Calculations on cubic ZnMg2Y (space group F-43m, no. 216) with r2SCAN meta-GGA yield a formation energy of -0.19 eV/atom.

Calculations on rhombohedral In2Ag4Ca (space group R-3m, no. 166) with r2SCAN meta-GGA yield a mean Bader basin volume (Ca) of 15.4 Å³, a mean Bader basin volume (Ag) of 20.9 Å³ and a mean Bader basin volume (In) of 27.0 Å³.

With r2SCAN meta-GGA, we obtain for Ag3Sn2Ge3P6 (space group I-43m) a gap slope with pressure of -25.4 meV/GPa, a calculated gap slope with log volume of 1.78 eV, a calculated least direct gap slope with log volume of 1.89 eV and a hydrostatic bulk modulus of 70.0 GPa.

With r2SCAN meta-GGA, we obtain for orthorhombic CuCdAsO5H (space group Pnma, no. 62) a volume of 11.0 Å³/atom.

Calculations on tetragonal ZnIr2CaSi (space group P4/nmm, no. 129) with r2SCAN meta-GGA (remark: metallic, and in good metals electrons carry most of the heat) yield a bulk over shear modulus of 2.58, a longitudinal sound speed of 4.77 km/s, a transverse sound speed of 2.41 km/s, a mean sound speed of 2.71 km/s, a Debye temperature of 313 K and a minimum lattice thermal conductivity of 0.81 W/(m K).

Calculations on rhombohedral CdS (space group R3m, no. 160) with HSE06 hybrid DFT yield a calculated least direct gap of 2.18 eV and a calculated band gap with spin-orbit coupling of 2.16 eV. In the lab, CdS (P63mc) shows a band gap of 2.42 eV (bulk) and a band gap of 2.45 eV (298 K).

Calculations on tetragonal Ga4Au4Ca (space group P4_2/nmc, no. 137) with r2SCAN meta-GGA yield a reflectance (450 nm) of 64 %, a reflectance (550 nm) of 68 %, a reflectance (633 nm) of 70 % and a reflectance (650 nm) of 70 %.

Calculations on cubic RhRuCrSi (space group F-43m, no. 216) with r2SCAN meta-GGA yield a nearest neighbours (Cr–Rh) of 2.56 Å, a nearest neighbours (Cr–Ru) of 2.56 Å and a nearest neighbours (Ru–Si) of 2.56 Å.

With r2SCAN meta-GGA, we obtain for Co2Rh2Ir3 (space group C2/m) a net magnetic moment of 0.00 μB/atom.

With r2SCAN+rVV10, we obtain for trigonal InPbRbCl6 (space group P-31c, no. 163) a nearest neighbours (In–Cl) of 2.53 Å, a nearest neighbours (Pb–Cl) of 2.89 Å and a nearest neighbours (Rb–Cl) of 3.23 Å.

With HSE06 hybrid DFT, we obtain for monoclinic In3LaS6 (space group P2_1/m, no. 11) a calculated band gap of 1.92 eV.

Calculations on tetragonal In8Ni3Mg4 (space group P-4m2, no. 115) with r2SCAN meta-GGA yield an interband ε2 (3 eV) of 11 and an interband ε2 (5 eV) of 3.0.

With r2SCAN meta-GGA, we obtain for tetragonal Ru3WTa4 (space group I4/mmm, no. 139) a colour CIELAB (L*) of 80, a colour CIELAB (a*) of -2, a colour CIELAB (b*) of -3 and a colour CIELAB (C*) of 4.

With r2SCAN+rVV10, we obtain for beta-SeO2 a bulk modulus of 31 GPa.

With r2SCAN meta-GGA, we obtain for rhombohedral In2Au9Ba (space group R-3m, no. 166) an electrons per atom (filled shells, In 5p) of 2.1 and a band centre from the Fermi level (filled shells, In 5p) of -3.53 eV.

Calculations on orthorhombic Al4ZnAg3 (space group Immm, no. 71) with r2SCAN meta-GGA yield an interband ε2 (3 eV) of 15 and an interband ε2 (5 eV) of 2.6.

Calculations on trigonal RuHfBaO6 (space group P312, no. 149) with r2SCAN meta-GGA yield an electrons per atom (filled shells, O 2p) of 4.9 and a band centre from the valence band top (filled shells, O 2p) of -2.79 eV.

With r2SCAN meta-GGA, we obtain for La2NiPdP2 (space group P-6m2) a permittivity at 633 nm (ε1) of 8.3 and a permittivity at 633 nm (ε2) of 12.

Calculations on monoclinic CaSe2O5 (space group C2/c, no. 15) with HSE06 hybrid DFT yield a calculated least direct gap of 5.03 eV and a calculated band gap with spin-orbit coupling of 4.93 eV.

Calculations on tetragonal AlZn7La2 (space group P-4m2, no. 115) with r2SCAN meta-GGA yield an absorption of a small sphere in water (400 to 700 nm) of 19 μm²/μm³ and an absorption of a small sphere in water (700 to 1350 nm) of 6.3 μm²/μm³.

With r2SCAN meta-GGA, we obtain for monoclinic Sc2CeLi2Se6 (space group C2/m, no. 12) an electron density of states mass of 37 m_e, an effective density of conduction states at 300 K of 5.6e+21 per cm³, a distance to the next conduction band of 0.14 eV, a hole mass of 1.2 m_e, a hole density of states mass of 3.4 m_e and an effective density of valence states at 300 K of 1.6e+20 per cm³.

With r2SCAN+rVV10, we obtain for monoclinic Al2Sr2BaSb4 (space group C2/m, no. 12) a field gradient Vzz (Ba) of 6.55 ×10²¹ V/m², a field gradient's asymmetry (Ba) of 0.26, a quadrupole coupling size (Ba) of 37.4 MHz, a highest NQR line (Ba) of 18.9 MHz, a field gradient Vzz (Sr) of 1.85 ×10²¹ V/m² and a field gradient's asymmetry (Sr) of 0.38.

With r2SCAN meta-GGA, we obtain for rhombohedral AlLu3O6 (space group R-3, no. 148) a distance to the next valence band of 0.03 eV.

Calculations on tetragonal IrRh3Ca2As4 (space group P-4m2, no. 115) with r2SCAN meta-GGA yield an elastic constant (C11) of 166 GPa, an elastic constant (C12) of 109 GPa, an elastic constant (C13) of 116 GPa, an elastic constant (C33) of 198 GPa, an elastic constant (C44) of 48.2 GPa and an elastic constant (C66) of 45.9 GPa.